Compound  Space group  System  Method  Remark  Average Fermi velocity [×10⁵ m/s]
SrPdIn2  Cmcm  structure optimized with r2SCAN, axes chosen so that b > c > a  r²SCAN + spin-orbit coupling  -  7.07
Li2Ta3N5  C2/m  crystal structure from r²SCAN, cell edges b, c, a in order of increasing length  LAK  -  6.41
ZrCl  R-3m  r2SCAN structure  LAK  without dispersion, so weakly bound layers or chains may lie too far apart; the lattice has imaginary phonons at 295 K in one or more functionals  2.07
LiIrB  Fddd  structure optimized with r2SCAN, axes chosen so that c > b > a  r²SCAN + spin-orbit coupling  -  4.65
Cu2ScAl  Fm-3m  r2SCAN-relaxed structure  DFT (PBEsol)  -  6.35
LaNi  Cmcm  structure optimized with r2SCAN, axes chosen so that b > c > a  DFT (r2SCAN)  -  4.87
bcc Ba  -  r2SCAN-relaxed structure  DFT (PBEsol)  the structure isn't fully relaxed  3.91
Pd5InSe  P4/mmm  r2SCAN-relaxed structure  hybrid DFT (HSE06)  -  5.34
LaPd2Ga3  P6/mmm  r2SCAN-relaxed structure  LAK  -  8.23
LuCuSi  P6_3/mmc  r2SCAN-relaxed structure  r²SCAN + spin-orbit coupling  -  5.16
B2 NiBe  -  r2SCAN-relaxed structure  hybrid DFT (HSE06)  the lattice has imaginary phonons at 295 K in one or more functionals  9.13
YNiIn  P-62m  r2SCAN-relaxed structure  hybrid DFT (HSE06)  -  5.11
ThSi2-type YSi2  I4_1/amd  r2SCAN-relaxed structure  hybrid DFT (HSE06)  -  8.58
Ba3Al2Sn2  Immm  r2SCAN structure, axes a < b < c  r²SCAN + spin-orbit coupling  -  4.03
Ni3Sn4  C2/m  r2SCAN structure, axes b < c < a  DFT (r2SCAN)  -  6.93
La2MgCu2  P4/mbm  r2SCAN-relaxed structure  hybrid DFT (HSE06)  -  3.92
TlCu4S3  P4/mmm  r2SCAN-relaxed structure  DFT (PBEsol)  -  2.90
InTaSe2  P-6m2  r2SCAN-relaxed structure  DFT (PBEsol)  the lattice has imaginary phonons at 295 K in one or more functionals  5.71
IrIn3  P4_2/mnm  r2SCAN-relaxed structure  r²SCAN + spin-orbit coupling  -  4.17
hexagonal Laves phase LaOs2  -  r2SCAN-relaxed structure  r²SCAN + spin-orbit coupling  -  3.02
LuAgSn  P63mc  r2SCAN structure  r²SCAN + spin-orbit coupling  -  6.16
orthorhombic Ta2NiSe5  -  structure optimized with r2SCAN, axes chosen so that c > b > a  DFT (r2SCAN)  without dispersion, so weakly bound layers or chains may lie too far apart  2.85
LaIrIn2  Cmcm  r2SCAN structure, axes a < c < b  DFT (r2SCAN)  -  5.52
NiHg4  Im-3m  r2SCAN-relaxed structure  hybrid DFT (HSE06)  -  8.69